crystal; space group; case; functional; remark; result
Ca2PbSiN4; I-42m; -; Boltzmann equation in r2SCAN; without scattering by electrons; average lattice thermal conductivity at 300 K from the Boltzmann transport equation with r2SCAN 10.70 W m⁻¹ K⁻¹
Sr2Zr7O16; R-3; temperature: 300; Boltzmann equation in r2SCAN; -; "average lattice thermal conductivity at 300 K from the Boltzmann transport equation with r2SCAN 6.01 W m⁻¹ K⁻¹; minimum over directions of the r2SCAN lattice thermal conductivity (LTC) at 300 K 5.70 W m⁻¹ K⁻¹; κL,max/κL,min at 300 K (r2SCAN, BTE) 1.18; average frequency-normalised phonon linewidth at 300 K (Boltzmann transport, r2SCAN) 2.30 %; fraction of the phonon thermal conductivity carried by interband tunneling at 300 K (r2SCAN BTE) 12.00 %"